{"compound": "low-density amorphous structure of InGaZnO4 at 4.75 grams per cubic centimetre", "system": "O atom (bonded to 3 In at 2.02 to 2.12 Å), melt-quench model no. 4, without defects", "method": "DFT-r2SCAN", "remark": "such values missed their lab check; a learned potential made the glass", "¹⁷O NMR quadrupolar coupling parameter C_Q [MHz]": 5.99, "quadrupolar asymmetry parameter ηQ": 0.53}
{"compound": "amorphous In-Ga oxide (In:Ga = 1:1)", "system": "O atom (bonded to 3 In at 2.04 to 2.18 Å), defect-free, quenched sample 2", "method": "r2SCAN with semicore states", "remark": "such values missed their lab check; a learned potential made the glass; the sign means little, as η is near 1", "¹⁷O NMR quadrupolar coupling parameter C_Q [MHz]": 5.28}
{"compound": "amorphous In-Ga-Zn oxide (In:Ga:Zn = 3:1:2)", "system": "O atom (bonded to 3 In and 1 Zn; 3.68 Å from the defect) (the higher in coupling of 2 such) at interstitial H (charge -1; as a hydroxyl; nearest metals Zn at 2.3 Å, In at 2.4 Å, In at 2.7 Å, In at 2.8 Å and In at 3.0 Å)", "method": "DFT-r2SCAN", "remark": "such values missed their lab check; a learned potential made the glass; metals trap two of the electrons, and in HSE06 such forms are almost never as stable as charge +1; includes a lasting rearrangement of the glass", "¹⁷O NMR quadrupolar coupling parameter C_Q [MHz]": 3.95, "quadrupolar asymmetry parameter ηQ": 0.03}
{"compound": "amorphous In-Ga-Zn oxide (In:Ga:Zn = 4:2:3)", "system": "O atom (bonded to 1 In, 1 Ga and 2 Zn at 1.85 to 2.29 Å), defect-free, quenched sample 4", "method": "LAK on r2SCAN geometries", "remark": "such values missed their lab check; a learned potential made the glass; the sign means little, as η is near 1", "¹⁷O NMR quadrupolar coupling parameter C_Q [MHz]": 1.98}
{"compound": "amorphous In-Ga-Zn-O (In:Ga:Zn = 4:1:1)", "system": "O atom (bonded to 2 In, 1 Ga and 1 Zn; 3.22 Å from the defect) at interstitial H (charge -1; as H on metal; nearest metals In at 1.7 Å, In at 2.1 Å, In at 3.1 Å, Ga at 3.2 Å and Ga at 3.4 Å)", "method": "HSE06 on r2SCAN geometries", "remark": "such values missed their lab check; a learned potential made the glass; usually not the lowest form at this charge", "¹⁷O NMR quadrupolar coupling parameter C_Q [MHz]": 3.68}
{"compound": "amorphous In-Ga-Zn-O (In:Ga:Zn = 1:2:1)", "system": "O atom (bonded to 1 In and 2 Ga at 1.86 to 2.06 Å), melt-quench model no. 4, without defects", "method": "HSE06 on r2SCAN geometries", "remark": "such values missed their lab check; a learned potential made the glass", "¹⁷O NMR quadrupolar coupling parameter C_Q [MHz]": 4.65}
{"compound": "amorphous In-Ga-Zn-O (In:Ga:Zn = 1:1:2)", "system": "O atom (bonded to 1 In and 3 Zn at 1.88 to 2.14 Å), melt-quench model no. 6, without defects", "method": "r2SCAN with semicore states", "remark": "such values missed their lab check; a learned potential made the glass", "¹⁷O NMR quadrupolar coupling parameter C_Q [MHz]": -1.23}
{"compound": "amorphous In-Ga-Zn-O (In:Ga:Zn = 2:1:2)", "system": "O atom (bonded to 2 In and 2 Zn; 2.86 Å from the defect) at an O vacancy holding one H (charge +1; as H on metal; the missing O was bonded to 3 In and 1 Ga; nearest metals Ga at 1.9 Å, In at 2.2 Å, In at 2.4 Å, In at 2.5 Å and Ga at 3.4 Å)", "method": "DFT-r2SCAN", "remark": "such values missed their lab check; a learned potential made the glass", "¹⁷O NMR quadrupolar coupling parameter C_Q [MHz]": 2.66, "quadrupolar asymmetry parameter ηQ": 0.63}
{"compound": "glassy In2O3", "system": "O atom (bonded to 4 In; 2.81 Å from the defect) at an O vacancy (charge 0; the missing O was bonded to 3 In; nearest metals In at 1.7 Å, In at 2.1 Å, In at 2.3 Å, In at 3.3 Å and In at 4.0 Å)", "method": "DFT-r2SCAN", "remark": "such values missed their lab check; a learned potential made the glass; the structure isn't a minimum in HSE06; it may ionize in a larger cell; the sign means little, as η is near 1", "¹⁷O NMR quadrupolar coupling parameter C_Q [MHz]": -4.00, "quadrupolar asymmetry parameter ηQ": 0.97}
{"compound": "amorphous In-Ga-Zn-O (In:Ga:Zn = 3:1:1)", "system": "O atom (bonded to 2 In and 1 Ga; 3.48 Å from the defect) at an O vacancy (charge 0; the missing O was bonded to 2 In and 1 Zn; nearest metals In at 1.3 Å, In at 2.2 Å, Zn at 2.8 Å, Ga at 3.2 Å and In at 3.5 Å)", "method": "LAK on r2SCAN geometries", "remark": "such values missed their lab check; a learned potential made the glass; includes a lasting rearrangement of the glass", "¹⁷O NMR quadrupolar coupling parameter C_Q [MHz]": 4.21}
{"compound": "amorphous In-Ga-Zn-O (In:Ga:Zn = 5:1:6)", "system": "O atom (bonded to 2 In and 2 Zn; 3.31 Å from the defect) at interstitial H (charge +1; as a hydroxyl; nearest metals In at 2.5 Å, In at 2.7 Å, In at 2.7 Å, Zn at 2.8 Å and Zn at 3.0 Å)", "method": "DFT-r2SCAN", "remark": "such values missed their lab check; a learned potential made the glass; the sign means little, as η is near 1", "¹⁷O NMR quadrupolar coupling parameter C_Q [MHz]": -1.96, "quadrupolar asymmetry parameter ηQ": 0.94}
{"compound": "a-In-Zn-O (cation ratio In:Zn = 1:3)", "system": "O atom (bonded to 1 In and 3 Zn; 3.96 Å from the defect) at an O vacancy (charge 0; the missing O was bonded to 1 In and 3 Zn; nearest metals In at 1.7 Å, Zn at 1.8 Å, Zn at 1.9 Å, Zn at 2.3 Å and Zn at 3.4 Å)", "method": "DFT-r2SCAN", "remark": "such values missed their lab check; a learned potential made the glass", "¹⁷O NMR quadrupolar coupling parameter C_Q [MHz]": 1.52, "quadrupolar asymmetry parameter ηQ": 0.41}
{"compound": "a-In-Zn-O (cation ratio In:Zn = 1:2)", "system": "O atom (bonded to 2 In and 2 Zn; 3.27 Å from the defect) at an O vacancy (charge 0; the missing O was bonded to 2 In and 2 Zn; nearest metals In at 1.5 Å, Zn at 1.9 Å, In at 2.6 Å, Zn at 3.0 Å and Zn at 3.0 Å)", "method": "HSE06 on r2SCAN geometries", "remark": "such values missed their lab check; a learned potential made the glass", "¹⁷O NMR quadrupolar coupling parameter C_Q [MHz]": -3.25}
{"compound": "a-In-Zn-O (cation ratio In:Zn = 1:1)", "system": "O atom (bonded to 3 In and 1 Zn at 2.02 to 2.19 Å), melt-quench model no. 3, without defects", "method": "r2SCAN with semicore states", "remark": "such values missed their lab check; a learned potential made the glass", "¹⁷O NMR quadrupolar coupling parameter C_Q [MHz]": -3.01}
{"compound": "amorphous In-Ga-Zn oxide (In:Ga:Zn = 1:3:6)", "system": "O atom (bonded to 1 In, 1 Ga and 1 Zn; 3.44 Å from the defect) at interstitial H (charge -1; as H on metal; nearest metals Ga at 1.6 Å, In at 2.4 Å, Zn at 2.9 Å, Ga at 2.9 Å and Ga at 3.0 Å)", "method": "DFT-r2SCAN", "remark": "such values missed their lab check; a learned potential made the glass; usually not the lowest form at this charge", "¹⁷O NMR quadrupolar coupling parameter C_Q [MHz]": 5.87, "quadrupolar asymmetry parameter ηQ": 0.39}
{"compound": "amorphous In-Ga-Zn-O (In:Ga:Zn = 1:3:2)", "system": "O atom (bonded to 2 Ga and 2 Zn; to 2 Ga and 1 Zn without the defect; 3.13 Å from the defect) at an O vacancy holding one H (charge -1; as H on metal; the missing O was bonded to 1 In, 1 Ga and 1 Zn; nearest metals Zn at 1.8 Å, In at 2.3 Å, Ga at 2.8 Å, Zn at 3.2 Å and Ga at 3.5 Å)", "method": "LAK on r2SCAN geometries", "remark": "such values missed their lab check; a learned potential made the glass; metals trap two of the electrons, and in HSE06 such forms are almost never as stable as charge +1; includes a lasting rearrangement of the glass", "¹⁷O NMR quadrupolar coupling parameter C_Q [MHz]": 4.17}
{"compound": "amorphous In-Zn oxide (In:Zn = 2:1)", "system": "O atom (bonded to 3 In and 1 Zn at 2.07 to 2.33 Å), defect-free, quenched sample 2", "method": "DFT-r2SCAN", "remark": "such values missed their lab check; a learned potential made the glass", "¹⁷O NMR quadrupolar coupling parameter C_Q [MHz]": -2.59, "quadrupolar asymmetry parameter ηQ": 0.83}
{"compound": "amorphous In-Ga oxide (In:Ga = 1:2)", "system": "O atom (bonded to 2 In and 1 Ga; 2.34 Å from the defect) at interstitial H (charge -1; as a hydroxyl; nearest metals In at 2.4 Å, In at 2.7 Å, In at 2.7 Å, In at 2.8 Å and In at 3.0 Å)", "method": "LAK on r2SCAN geometries", "remark": "such values missed their lab check; a learned potential made the glass; it may ionize in a larger cell; metals trap two of the electrons, and in HSE06 such forms are almost never as stable as charge +1; includes a lasting rearrangement of the glass", "¹⁷O NMR quadrupolar coupling parameter C_Q [MHz]": 5.88}
{"compound": "amorphous In-Ga-Zn oxide (In:Ga:Zn = 5:1:3)", "system": "O atom (bonded to 1 In, 1 Ga and 2 Zn at 1.87 to 2.31 Å), defect-free, quenched sample 4", "method": "DFT-r2SCAN", "remark": "such values missed their lab check; a learned potential made the glass", "¹⁷O NMR quadrupolar coupling parameter C_Q [MHz]": 3.73, "quadrupolar asymmetry parameter ηQ": 0.24}
{"compound": "amorphous In-Ga-Zn-O (In:Ga:Zn = 1:1:4)", "system": "O atom (bonded to 2 Ga and 2 Zn at 1.87 to 2.32 Å), melt-quench model no. 4, without defects", "method": "DFT-r2SCAN", "remark": "such values missed their lab check; a learned potential made the glass; the sign means little, as η is near 1", "¹⁷O NMR quadrupolar coupling parameter C_Q [MHz]": -3.55, "quadrupolar asymmetry parameter ηQ": 0.96}
{"compound": "amorphous Ga-Zn oxide (Ga:Zn = 1:2)", "system": "O atom (bonded to 1 Ga and 3 Zn at 1.85 to 2.26 Å), defect-free, quenched sample 2", "method": "HSE06 on r2SCAN geometries", "remark": "such values missed their lab check; a learned potential made the glass", "¹⁷O NMR quadrupolar coupling parameter C_Q [MHz]": 2.30}
{"compound": "amorphous Ga2O3", "system": "O atom (of a hydroxyl; neighbours Ga at 1.86 Å (which has 5 O), Ga at 1.95 Å (5 O); H at 0.970 Å; 0.97 Å from the defect) at interstitial H (charge +1; as a hydroxyl; nearest metals Ga at 2.3 Å, Ga at 2.3 Å, Ga at 2.8 Å, Ga at 2.8 Å and Ga at 3.2 Å)", "method": "HSE06 on r2SCAN geometries", "remark": "such values missed their lab check; a learned potential made the glass; the sign means little, as η is near 1", "¹⁷O NMR quadrupolar coupling parameter C_Q [MHz]": 6.91, "quadrupolar asymmetry parameter ηQ": 0.80}
{"compound": "a-In-Ga-O (cation ratio In:Ga = 1:5)", "system": "O atom (bonded to 3 In; 2.66 Å from the defect) at interstitial H (charge -1; as H on metal; nearest metals Ga at 1.5 Å, Ga at 2.8 Å, Ga at 3.1 Å, Ga at 3.3 Å and In at 3.4 Å)", "method": "HSE06 on r2SCAN geometries", "remark": "such values missed their lab check; a learned potential made the glass; usually not the lowest form at this charge", "¹⁷O NMR quadrupolar coupling parameter C_Q [MHz]": 6.62}
{"compound": "a-In-Ga-O (cation ratio In:Ga = 2:1)", "system": "O atom (bonded to 2 In and 1 Ga; 2.66 Å from the defect) at interstitial H (charge +1; as a hydroxyl; nearest metals In at 2.6 Å, In at 2.6 Å, In at 2.9 Å, In at 3.2 Å and Ga at 3.4 Å)", "method": "HSE06 on r2SCAN geometries", "remark": "such values missed their lab check; a learned potential made the glass", "¹⁷O NMR quadrupolar coupling parameter C_Q [MHz]": 4.87}
{"compound": "amorphous In-Ga-Zn-O (In:Ga:Zn = 3:2:1)", "system": "O atom (bonded to 3 In; 2.86 Å from the defect) at an O vacancy (charge +2; the missing O was bonded to 3 In and 1 Ga; nearest metals In at 2.1 Å, In at 2.5 Å, In at 2.5 Å, Ga at 2.8 Å and Ga at 3.7 Å)", "method": "DFT-r2SCAN", "remark": "such values missed their lab check; a learned potential made the glass", "¹⁷O NMR quadrupolar coupling parameter C_Q [MHz]": 5.94, "quadrupolar asymmetry parameter ηQ": 0.08}
{"compound": "amorphous Ga-Zn oxide (Ga:Zn = 5:1)", "system": "O atom (bonded to 3 Ga at 1.86 to 2.00 Å), defect-free, quenched sample 2", "method": "HSE06 on r2SCAN geometries", "remark": "such values missed their lab check; a learned potential made the glass", "¹⁷O NMR quadrupolar coupling parameter C_Q [MHz]": 4.23}